Computed values

r²SCAN predicts that Sn4PtIrCaSr [Amm2] (-0.5% biaxial strain in the (001) plane) has an average DOS within approximately ±0.2 eV of the Fermi level of 0.372 states/eV per atom, a strain energy per atom of 0.611 meV/atom and a mean biaxial stress (tension positive) of -0.881 GPa.
PBEsol gives the Mn-Fe-Ni compound Mn3Fe2Ni2 [Imm2] (at 15 GPa) (remark: doubtful) an average DOS within approximately ±0.2 eV of the Fermi level of 1.198 states/eV per atom, a spin polarization near EF of 3.00 % and a highest spin magnetic moment among all atomic sites of 1.540 μB.
r²SCAN gives Ru6PtNi2 [P-3m1] (at 1.5 GPa) an average DOS within approximately ±0.2 eV of the Fermi level of 1.220 states/eV per atom.
PBEsol+DMFT gives the titanium selenide Ti2Se [P6_3/mmc] a long-time d-shell moment in the paramagnet (maximum over sites) of 0.132 μB, a largest instantaneous d-shell magnetic moment of 1.631 μB and a mass enhancement factor of 1.216.
MACE-MPA-0 (machine-learned potential) gives Ba3CaCo2O8 [P-3m1] (remark: not the ground state; without LO-TO splitting) a top zone-centre optical mode of 745 1/cm.
rSCAN predicts that the vanadium arsenide V3As2 [P4/m] (remark: doubtful: it includes the strain energy of another functional's geometry) has a formation energy of -0.60 eV atom⁻¹.
r²SCAN gives NbAs [I41md] (+3.38% shear strain between [001] and [110]) a strain energy per atom of 5.106 meV/atom and a stress in shear of 2.838 GPa.
TM gives InNi2Al [P4/mmm] an average DOS within approximately ±0.2 eV of the Fermi level of 0.462 states/eV per atom and an average Fermi velocity of 6.205 10⁵ m/s.
BEEF-vdW gives the lithium scandium bismuth oxide LiSc2BiO6 [R3] (-2.25% biaxial strain in the (0001) plane, other dimensions held) an electron band mass of 0.78 m₀.
LDA gives the titanium cobalt germanide TiCoGe [P-62m] a magnetization M of 0.00 μB/atom.
r²SCAN gives the Mg-Au-Ag compound MgAu5Ag2 [I4/mmm] (+1.5% biaxial strain in the (100) plane) a c lattice constant of 16.95 Å, a mass per unit volume of 14.55 g cm⁻³, an average nearest-neighbor distance ⟨dNN⟩ of 2.873 Å, a minimum first-shell coordination distance d_min of Ag of 2.874 Å, a maximum first-shell Ag–neighbour separation r_max of 3.005 Å and a relative change in the (100) interplanar spacing of -2.082 %.
optB88-vdW gives an atomically thin sheet of MoWS3Te (+3.2% biaxial strain in its plane) (remark: doubtful) a CBM depth below vacuum of 5.14 eV.